Simulation summary

Compound; System; Functional; Remark; Shortest bond length Mo-Mo [Å]; Longest bond length Mo-Mo [Å]; Bond length Mo-F (to the adsorbate) [Å]
pristine molybdenum (110) substrate; "surface Mo atom (bonded to 10 Mo, and to F of the adsorbate; level with the adsorbate-free surface's top heavy atom; one of 4 alike) beside reacted F2 (split into 2 × F (on Mo)), adsorbate coverage of 0.89 per nm²"; r2SCAN+rVV10; other products may be lower; 2.64; 3.15; 2.14